First-principles data

Compound	Space group	Method	Result	measured
wurtzite CoO	P63mc	r2SCAN+U+rVV10	formation energy from the elements -1.19 eV/atom	CoO (cubic, Fm-3m): formation enthalpy -237.9 kJ/mol (298.15 K)
YFe4Si2	Pnnm	PBEsol+DMFT at 600 K with a fixed double counting, paramagnetic	DMFT spectral gap in the paramagnetic state 0.0 eV; effective mass enhancement from dynamical mean-field theory 3.10; Sommerfeld coefficient γ per formula unit from DMFT 121.2 mJ/(mol K²); largest single-axis instantaneous local moment from dynamical mean-field theory 2.19 Bohr magnetons; maximum persistent local magnetic moment along one axis in the paramagnetic state (DMFT) 1.50 Bohr magnetons	-
ZnInGaO4	R3m	r²SCAN	theoretical band-gap energy 1.77 eV	ZnInGaO4 (R-3m): band gap 3.5 eV (single crystal)
Mg2GeSiP4	I-4	r²SCAN	formation energy from the elements -0.47 eV/atom	-